DFT results

With r2SCAN+rVV10//rev-vdW-DF2, we obtain for the surface reaction BH3_ads → BH2_ads + H_ads on Mo(321) with 3.6 × 10¹⁴ cm⁻² of preadsorbed N(CH3)2 (slab area 1.11 × 10⁻¹⁴ cm² per cell) (remark: the same calculation in rev-vdW-DF2 missed its lab check on clean surfaces' barriers; any barrier to entering the layer is left out) an apparent activation barrier, referenced to the gas-phase reactant of -2.92 eV.